TiIrAl2 [I-4m2] was studied in HSE06, where its calculated band gap equals 0.00 eV.
A (001) film of LaAuIn (about 12 Å thick (on the ordered crystal's own axes), with Ca for the outermost La) was studied in r²SCAN, where its work function equals 3.05 eV.
ordered Mg0.25Zn0.75S0.5Te0.25Se0.25 [Pm] was studied in SevenNet-0 (machine-learned potential), where its bulk modulus equals 53 GPa.
Within PBEsol, SrCa3Zn2 [P4/mmm] is found to have a lowest optical phonon at the zone centre (negative if imaginary) of 48.46 cm⁻¹.
The (101) face of Co2Ni [I4_1/amd] (10.3 Å film) was studied in EV93, where its magnetic moment equals 1.40 μB/atom.
A magnesium-on-cadmium substitution in CdHg2STe2 [Cm] (1 in 6) was studied in r²SCAN+D3(BJ)+SOC (remark: doubtful: it includes the strain energy of another functional's geometry), where its substitution energy equals -1.34 eV.
Within LDA, HfGeO4 [P4/nbm] is found to have a formation energy of -2.94 eV/atom.
Ag6La7NdRh2 [Fmm2] was studied in PBEsol, where its calculated band gap equals 0.00 eV.
Within rev-vdW-DF2, a sheet of GeI2 [P63mc] (1 layer) is found to have a hole mass (harmonic mean over directions) of 0.909 m_e.
The (11-20) surface of FrNbF6 [R-3] (4.1 Å film) was studied in TM, where its ionization potential equals 9.32 eV.
Within r²SCAN, an iridium-on-tungsten substitution in scheelite O4SrW [I4_1/a] (1 in 4) is found to have a net spin moment of the cell of 1 μB and a largest spin moment on one atom of 0.447 μB.
Within PBEsol, the neutral magnesium vacancy in F6Li2MgMn [R3] (40-atom cell, from the pure elements) is found to have a formation energy of 5.04 eV.
Within optB88-vdW, Sr3Cu4Al2 [C2/m] (remark: doubtful: it includes the strain energy of another functional's geometry) is found to have a formation energy of -0.28 eV/atom.
Within PET-OMat-S (machine-learned potential), a neutral lanthanum-on-palladium antisite (9-fold site) in LaPdTl [P31m] (27-atom cell, from the pure elements) is found to have a formation energy of 2.94 eV.
Within SevenNet-l3i5 (machine-learned potential), Al4O12Zr3 [R-3] is found to have a bulk modulus of 206 GPa.
Within HSE06, the (001) surface of NiCu3 [Pmmn] (4.3 Å film) is found to have a density of states within about 0.2 eV of the Fermi level of 0.341 states/eV per atom.
Within optPBE-vdW, La3SnO2 [I4/mmm] is found to have a density of states within about 0.4 eV of the Fermi level of 0.474 states/eV per atom.
Within HSE06, the (001) surface of Sc2As [P4/nmm] (14.8 Å film) is found to have a work function of 2.44 eV.
Neutral interstitial thallium in pseudo-hollandite Cr5Se8Tl (28-atom cell) was studied in LDA, where its calculated gap between filled and empty levels equals 0.000 eV.
Within r²SCAN, the (110) surface of CaY2Ru [P4/mmm] (7.2 Å film) is found to have a surface energy of 1.00 J/m2.
The (010) face of GaSe2Y3 [Immm] (8.6 Å film) was studied in r²SCAN, where its surface energy equals 0.75 J/m2.
The (010) face of Hf3PTe3 [P2_1/m] (5.7 Å film) was studied in HSE06, where its work function equals 4.45 eV.
The (110) face of Al4Ni5Zr [P4/mmm] (6.1 Å film) was studied in HISS, where its density of states within about 0.2 eV of the Fermi level equals 0.406 states/eV per atom.
CrMn2Ni [Fm-3m] was studied in MEAM (force field), where its lowest optical phonon at the zone centre (negative if imaginary) equals 160.2 cm⁻¹.